Simulation summary

DFT-PBEsol gives AlBN2 (space group P3m1) (-3% biaxial strain in the (0001) plane, other dimensions held) an energy relative to the unstrained cell of 31.11 meV/atom and a mean in-plane stress, positive in tension of -21.35 GPa.

DFT (LDA) gives beryllium bromide (space group Ibam, No. 72) (-1.2% strain applied along the [001] axis) an energy relative to the unstrained cell of 0.682 meV/atom and a uniaxial stress, positive in tension of -0.627 GPa.

PET-OMat-S (machine-learned potential) predicts that F2 O1 Sb2 Sr2 Ti2 (space group I4/mmm, No. 139) ((001)-plane biaxial strain: +1%) has an energy relative to the unstrained cell of 1.991 meV/atom and a mean in-plane stress, positive in tension of 1.533 GPa.

DFT-PBEsol gives a free-standing 2D crystal of Br2 Cl1 Ni2 P1 (uniaxial strain of -1.5% in the sheet plane, transverse to the shortest primitive vector) (remark: doubtful) an energy relative to the unstrained cell of 1.492 meV/atom.